| crystal | symmetry | case | method | result |
|---|---|---|---|---|
| Cd4Mg2SeS5 | #156 | - | MACE-MPA-0+D3(BJ) (machine-learned potential) | elastic constant C44 10.73 GPa; Poisson's ratio (Hill average) 0.390; longitudinal speed of sound in a polycrystal 4.223 km/s; transverse speed of sound in a polycrystal 1.794 km/s; elastic Debye temperature 206.9 K |
| Ti2NbVO8 | #8 | -2% (001) biaxial strain | GGA-PBEsol | largest spin moment on one atom 1.279 μB; energy relative to the unstrained cell 10.89 meV/atom; mean in-plane stress, positive in tension -6.881 GPa |